Computed values

Within LAK, Sc3RhNi2Si2Ge (space group Pm) (remark: doubtful: it includes the strain energy of another functional's geometry) is found to have a ΔHf of -0.8 eV per atom.

A (010) slab of Ti2V2C3 (space group C2/m) (7.5 Å film) was studied in HISS, where its computed band gap Eg equals 0.0 eV.

A (100) slab of Cs2NiCl5 (space group I4mm) (7.2 Å film) was studied in GGA-PBEsol, where its surface formation energy equals 0.1 J/m².

Within HSE, Be_Zn in ZnTe (1 in 16) is found to have a substitutional energy of 0.4 eV.

NbVIr2 (space group P4/mmm) was studied in PET-OMAD-S (machine-learned potential), where its V/N equals 15 A^3/atom.

Within PET-OMAD-S (machine-learned potential), Bi_Ge (5-fold site) in ZrNi2Ge3 (space group I4/mmm) (1 in 12) is found to have a substitutional energy of 1.8 eV.

Within LDA, a (110) slab of In6P2As3Sb (space group P2/m) (10.3 Å film) is found to have a work function φ of 4.6 eV.

Within r²SCAN, Si_Ga (4-fold site) in In4Ga2N5As (space group P1) (1 in 4) is found to have a lattice parameter a of 3.522 Å, a lattice parameter b of 5.825 Å, a c-axis length of 9.354 Å, an average bond length at the dopant site (4 nearest neighbors) of 1.840 Å and a lattice volume change on a per-atom basis of -0.658 %.

TiCuAl5 (space group Cm) was studied in GGA-PBEsol, where its near-Fermi-level density of states (DOS, window half-width ≈ 0.4 eV) equals 0.576 states/eV per atom.

A (10-11) slab of μ-Nb7Fe6 (12.6 Å film) was studied in N12 (remark: doubtful), where its work function φ equals 3.8 eV.

Within LDA, the (010) surface of PdNiTe (space group Pnma) (3.7 Å film) is found to have an electron affinity of 4.6 eV.

Within r2SCAN+rVV10, a neutral S-on-Se antisite (next to 2 Nb and 1 Pd) in PdNb2S2Se4 (space group C2/m) (27-atom cell) is found to have a near-Fermi-level density of states (DOS, window half-width ≈ 0.4 eV) of 0.172 states/eV per atom.